| Compound | Space group | System | Method | Remark | Result |
|---|---|---|---|---|---|
| Ta | No. 229 | substitutional Mo on the Ta site at the 1/2⟨111⟩ screw dislocation, Burgers vector 1/2⟨111⟩, line along ⟨111⟩, one defect per 8.5 Å of line | GGA-PBEsol | the same calculation in r2SCAN missed its lab check; only the best place tried, as it's hardly bound or is repelled | E$_{b}$ to the dislocation, positive if attractive 0.00 eV |
| CSi | No. 186 | Mg replacing Si at the C-core Frank partial of vacancy type, 4H polytype, Burgers vector 1/4[0001], line along ⟨11-20⟩, fault plane (0001), lowest core structure found, one defect per 12.3 Å of line | HSE06 on r2SCAN geometries | the same calculation in r2SCAN missed its lab check in Si; the clean core has a lower form, which was corrected for; the core shifts or is rebuilt, so it depends on the defects' spacing | binding energy to the dislocation (positive = attractive) at a Fermi level 0.74 eV above the VBM 4.25 eV; binding energy to the dislocation (positive = attractive) at a Fermi level 2.27 eV above the VBM 1.90 eV |
| Si | No. 227 | Au_Si at the 60° perfect dislocation, Burgers vector 1/2⟨110⟩, line along ⟨110⟩, glide plane (111), core structure: glide set, with a 5/7 ring and its core atoms paired along the line, one defect per 15.4 Å of line | r²SCAN | this method missed its lab check | binding energy to the dislocation (positive = attractive) at a Fermi level 0.21 eV above the VBM 1.71 eV; binding energy to the dislocation (positive = attractive) at a Fermi level 0.34 eV above the VBM 1.59 eV |
| AsGa | No. 216 | phosphorus replacing arsenic at the gallium core of the Lomer edge dislocation, Burgers vector 1/2⟨110⟩, line along ⟨110⟩, glide plane (001), core structure: 5/7 ring, one defect per 16.0 Å of line | HSE06 on r2SCAN geometries | the same calculation in r2SCAN missed its lab check in Si; the crystal between the cell's cores is strongly sheared | segregation energy to the dislocation for charge state 0, sign chosen so that positive means attraction 0.20 eV |
| InP | No. 216 | manganese replacing indium at the phosphorus core of the Lomer edge dislocation, Burgers vector 1/2⟨110⟩, line along ⟨110⟩, glide plane (001), core structure: 5/7 ring, one defect per 16.7 Å of line | HSE06 on r2SCAN geometries | the same calculation in r2SCAN missed its lab check in Si; includes the potential of a charged line, which depends on the cell; the crystal between the cell's cores is strongly sheared | binding energy to the dislocation (positive = attractive) at a Fermi level 0.44 eV above the VBM 0.52 eV; binding energy to the dislocation (positive = attractive) at a Fermi level 0.91 eV above the VBM 0.52 eV |